{"compound": "ZrSiC2", "space_group": "P63mc, #186", "method": "GGA-PBE", "mean electron effective mass [m_e]": 0.49}
{"compound": "BaPbZr2O6", "space_group": "Cm", "system": "-2.25% biaxial strain in the (100) plane", "method": "GGA-PBEsol", "mean electron effective mass [m_e]": 0.60}
{"compound": "InGa3O6", "space_group": "Cm", "method": "RPBE", "mean electron effective mass [m_e]": 0.23}
{"compound": "Sc2SeTe2", "system": "2D slab, uniaxially strained in-plane by +1%, normal to a shortest lattice vector", "method": "GGA-PBE", "remark": "doubtful", "mean electron effective mass [m_e]": 0.56}
{"compound": "YSc2InN4", "space_group": "P4mm", "method": "GGA-PBEsol", "mean electron effective mass [m_e]": 0.24}
{"compound": "lithium cobalt niobium oxide Li2Co3NbO8", "space_group": "R-3m, #166", "system": "uniaxial strain ε = -2% along [1-100]", "method": "GGA-PBE", "remark": "doubtful", "mean electron effective mass [m_e]": 1.26}
{"compound": "gallium aluminum phosphide GaAlP2", "space_group": "P-4m2, #115", "system": "(001) in-plane biaxial strain of +0.5%", "method": "GGA-PBE", "remark": "doubtful", "mean electron effective mass [m_e]": 0.29}
{"compound": "hexagonal lithium peroxide", "space_group": "P63/mmc, #194", "system": "uniaxial strain ε = +1% along [11-20]", "method": "r²SCAN", "mean electron effective mass [m_e]": 0.88}
{"compound": "tungsten molybdenum oxide WMoO6", "space_group": "P4cc, #103", "system": "(001) in-plane biaxial strain of -1.5%", "method": "mBJ", "remark": "doubtful", "mean electron effective mass [m_e]": 0.40}
{"compound": "AgSbTi2O6", "space_group": "R3", "system": "-2.25% biaxial strain in the (0001) plane", "method": "LDA+U", "remark": "doubtful: it relaxed to a cell whose proportions differ from the given one's by over 8%", "mean electron effective mass [m_e]": 1.09}
{"compound": "sodium silver lutetium oxide NaAgLu2O4", "space_group": "I-4m2, #119", "method": "GGA-PBEsol", "mean electron effective mass [m_e]": 0.32}
{"compound": "33R-silicon carbide", "system": "uniaxial strain ε = -3% along [11-20]", "method": "r²SCAN", "mean electron effective mass [m_e]": 0.46, "experiment": "unstrained SiC (6H, P63mc): electron mass 0.69 m_e"}